When TiSe5 (Cmcm) is calculated with DFT (r2SCAN), the width of the energy window where the principal components of Re ε differ in sign is 0.00 eV, the chroma is 10, the L* is 73, the redness (a*) is 2, the b* (yellowness/blueness) is 10 and the solar-weighted absorptance of a planar surface is 53 %. We ran DFT (r2SCAN) on thorium monosulfide (Fm-3m, no. 225) and found that its width of the energy window where the principal components of Re ε differ in sign is 0.00 eV, its chroma is 31, its L* is 88.4, its redness (a*) is -6, its b* (yellowness/blueness) is 30 and its minimum plasma frequency over polarization directions is 5.83 eV. We ran DFT (r2SCAN) on HfTiB4 (P6/mmm) and found that its width of the energy window where the principal components of Re ε differ in sign is 0.00 eV, its chroma is 4, its L* is 78.5, its redness (a*) is -1, its b* (yellowness/blueness) is 4 and its minimum plasma frequency over polarization directions is 3.73 eV. We ran r2SCAN+rVV10 on ordered HgTe0.5S0.5 (R3m, no. 160) and found that its width of the energy window where the principal components of Re ε differ in sign is 0.00 eV, its chroma is 7, its L* is 66, its redness (a*) is -1, its b* (yellowness/blueness) is 6.5 and its solar-weighted absorptance of a planar surface is 68 %. We ran DFT (r2SCAN) on La3AlC3 (Pnma, no. 62) and found that its width of the energy window where the principal components of Re ε differ in sign is 0.00 eV, its chroma is 1, its L* is 72, its redness (a*) is 0.00, its b* (yellowness/blueness) is 1 and its solar-weighted absorptance of a planar surface is 56 %. When KBaGa (P-3m1) is calculated with DFT (r2SCAN), the width of the energy window where the principal components of Re ε differ in sign is 0.00 eV, the chroma is 8, the L* is 73, the redness (a*) is 1, the b* (yellowness/blueness) is 8 and the minimum plasma frequency over polarization directions is 1.64 eV. We ran DFT (r2SCAN) on ScCu2Al (Fm-3m, no. 225) and found that its width of the energy window where the principal components of Re ε differ in sign is 0.00 eV, its chroma is 19, its L* is 76, its redness (a*) is 5, its b* (yellowness/blueness) is 19 and its minimum plasma frequency over polarization directions is 5.14 eV. When ScPdZn (Cmcm, no. 63) is calculated with DFT (r2SCAN), the width of the energy window where the principal components of Re ε differ in sign is 0.00 eV, the chroma is 11, the L* is 75, the redness (a*) is 7, the b* (yellowness/blueness) is 8 and the minimum plasma frequency over polarization directions is 4.41 eV. When Sr3In2 (I4/mmm, no. 139) is calculated with r2SCAN+rVV10, the width of the energy window where the principal components of Re ε differ in sign is 0.00 eV, the chroma is 9, the L* is 81, the redness (a*) is 7, the b* (yellowness/blueness) is 5 and the minimum plasma frequency over polarization directions is 3.32 eV. We ran DFT (r2SCAN) on ScZr2In (P4/mmm) and found that its width of the energy window where the principal components of Re ε differ in sign is 0.00 eV, its chroma is 8, its L* is 80.1, its redness (a*) is 5, its b* (yellowness/blueness) is 6 and its minimum plasma frequency over polarization directions is 2.71 eV. We ran r2SCAN+rVV10 on Sc2AsTe (R-3m, no. 166) and found that its width of the energy window where the principal components of Re ε differ in sign is 0.34 eV, its chroma is 1, its L* is 64, its redness (a*) is 0.00, its b* (yellowness/blueness) is -1 and its minimum plasma frequency over polarization directions is 2.67 eV. When La3Nb2N6 (I4/mmm, no. 139) is calculated with DFT (r2SCAN), the width of the energy window where the principal components of Re ε differ in sign is 0.70 eV, the chroma is 7, the L* is 62, the redness (a*) is -6, the b* (yellowness/blueness) is -1 and the minimum plasma frequency over polarization directions is 0.44 eV. We ran DFT (r2SCAN) on Sc11Ni4Al9 (Cmmm) and found that its width of the energy window where the principal components of Re ε differ in sign is 0.00 eV, its chroma is 2, its L* is 78, its redness (a*) is 1, its b* (yellowness/blueness) is 1 and its minimum plasma frequency over polarization directions is 1.51 eV. When Ti4CN3 (R-3m, no. 166) is calculated with DFT (r2SCAN), the width of the energy window where the principal components of Re ε differ in sign is 0.00 eV, the chroma is 13, the L* is 61, the redness (a*) is 13, the b* (yellowness/blueness) is 3 and the minimum plasma frequency over polarization directions is 5.56 eV. We ran DFT (r2SCAN) on NiV11O18 (P1, no. 1) and found that its width of the energy window where the principal components of Re ε differ in sign is 0.00 eV, its chroma is 12, its L* is 43, its redness (a*) is 5, its b* (yellowness/blueness) is -11 and its minimum plasma frequency over polarization directions is 0.37 eV. When Ir3Te2Se6 (R-3, no. 148) is calculated with DFT (r2SCAN), the width of the energy window where the principal components of Re ε differ in sign is 0.00 eV, the chroma is 5, the L* is 70.7, the redness (a*) is 2, the b* (yellowness/blueness) is -4 and the minimum plasma frequency over polarization directions is 1.71 eV.